DFT results

1. InSiTe3 [P-31m, no. 162], Sn_Si, sublattice concentration 1/6: HSE06+D3(BJ) computed widest gap near the Fermi level 0.763 eV, computed gap between filled and empty levels 0.763 eV
2. Sc4SeS3 [Cmmm, no. 65]: DFT (LDA) density of states within about 0.4 eV of the Fermi level 0.501 states/eV per atom
3. HfNbSnS6 [P312, no. 149], isolated sheet, number of layers: 2: r2SCAN+rVV10 computed band gap 0.0 eV
4. CdIn2SiAs4 [I-42m, no. 121]: DFT-HSE06 computed widest gap near the Fermi level 0.901 eV, computed gap between filled and empty levels 0.901 eV
5. SrGa6 [P4/mmm], Hg substituting for Ga (3-fold site), 1 in 24: PET-OMat-S (machine-learned potential) substitution energy 0.2 eV
6. Ti3In [Pm-3m]: DFT-PBEsol formation energy -0.2 eV/atom
7. Ti2Co2Cu2GaAl [P-4m2, no. 115]: DFT-PBEsol density of states within about 0.4 eV of the Fermi level 0.758 states/eV per atom
8. PdSnS [P213], (001) surface, 6.1 Å film: DFT-r2SCAN ionization potential 4.7 eV
9. Sr2MgS3 [P-3m1], (10-10) surface, 3.5 Å film: DFT-PBEsol ionization potential 3.7 eV
10. LaYAl2 [P4/mmm], Ga substituting for Al, 1 in 16: N12 (remark: doubtful: it includes the strain energy of another functional's geometry) substitution energy -0.4 eV
11. GeSi3 [Pmm2, no. 25], neutral V_Si (next to 1 Ge and 3 Si), simulation box of 32 atoms: DFT-PBEsol (remark: doubtful) net spin moment of the cell 0.289 μB, largest spin moment on one atom 0.040 μB
12. Zn3HgSe4 [Cm]: DFT-PBEsol formation energy -0.5 eV/atom
13. Be2HgZnS4(010) surface [Cm, no. 8], film 7.3 angstroms in thickness: DFT-PBEsol electron affinity 3.8 eV
14. Cs3VO2S2(100) surface [Imm2, no. 44], film 6.5 angstroms in thickness: DFT-PBEsol electron affinity 1.4 eV
15. SrMg2AuGa [I4mm, no. 107], Zn_Mg, sublattice concentration 1/10: PET-OMAD-S (machine-learned potential) substitution energy 0.1 eV
16. Nb4MoCN4 [P3m1, no. 156], vanadium dopant on a Nb site (site 2 of 4), sublattice concentration 1/16: DFT-PBEsol density of states within about 0.4 eV of the Fermi level 0.196 states/eV per atom
17. UTi2O6 [C2/m, no. 12]: optPBE-vdW magnetic moment 0.2 μB/atom
18. NiCu3 [P-6m2], (11-20) surface, 5.0 Å film: DFT-HSE06 (remark: doubtful) work function 4.3 eV
19. Zr5NiSb3 [P63/mcm]: optB86b-vdW density of states within about 0.4 eV of the Fermi level 0.684 states/eV per atom
20. SnSSe [C2/m, no. 12], isolated sheet, number of layers: 1: rVV10 ionization potential 6.3 eV
21. Mg3Y2Si3N8 [Pm, no. 6], neutral V_Si (site 2 of 2), simulation box of 32 atoms: DFT-PBEsol net spin moment of the cell 2 μB, largest spin moment on one atom 0.478 μB
22. Ti2Au [I4/mmm, no. 139]: EAM (force field) (remark: doubtful: it relaxed to a cell whose proportions differ from the given one's by over 8%) bulk modulus 110 GPa
23. Ta4In [I4/m]: r2SCAN+SOC density of states within about 0.2 eV of the Fermi level 0.589 states/eV per atom
24. Ca2PdH4 [I4/mmm]: DFT-PBEsol bulk modulus 53 GPa
25. SnGeSi4N8 [Pm, no. 6]: MACE-MPA-0 (machine-learned potential) shear modulus (Hill average) 76.21 GPa, Young's modulus (Hill average) 200.7 GPa, highest zone-centre vibration of the computed cell 971.3 cm⁻¹, energy of mixing from GeSi2N4 and SnSi2N4 in the P21/m structure 23.81 meV/atom, Poisson's ratio (Hill average) 0.317, Vickers hardness (empirical estimate) 11.51 GPa
26. TiPdTe4 [P-3m1, no. 164], Co_Pd, sublattice concentration 1/4: DFT-r2SCAN density of states within about 0.4 eV of the Fermi level 0.473 states/eV per atom
27. Li2PbGeCl6 [R3, no. 146], neutral Ge_Cl (site 2 of 2), relative to the pure elements, supercell of 40 atoms: DFT (LDA) (remark: doubtful: it includes the strain energy of another functional's geometry) formation energy 4.4 eV
28. Ba2PbSrO4 [Cmmm, no. 65]: DFT-HSE06 density 6.806 g/cm³, mean distance to the nearest neighbour 2.657 Å, lattice constant a 7.606 Å, lattice constant b 10.69 Å, lattice constant c 3.800 Å, mean distance from Ba to its 6 nearest neighbours 2.684 Å
29. tetragonal ZrO2, Ag_Zr, sublattice concentration 1/8: DFT-PBEsol net spin moment of the cell 1 μB, largest spin moment on one atom 0.274 μB
30. Ni7Ge2Si [I4/mmm], (100) surface, 3.6 Å film: HISS density of states within about 0.2 eV of the Fermi level 0.485 states/eV per atom
31. MgScAg10 [Imm2, no. 44]: DFT-r2SCAN mean distance from Mg to its 12 nearest neighbours 2.914 Å
32. Sn2CGe [Pmc21]: DFT-r2SCAN density of states within about 0.4 eV of the Fermi level 0.080 states/eV per atom